Computed values

Within rev-vdW-DF2 on r²SCAN+rVV10 geometries, one Re atom on free-standing graphene with a divacancy (remark: the same calculation in r2SCAN+rVV10 missed its lab check; a second code binds it more weakly) is found to have a binding energy at the global-minimum site with respect to the free atom, positive if bound of 8.02 eV and a saddle-point energy for permeation relative to the free atom of -6.39 eV.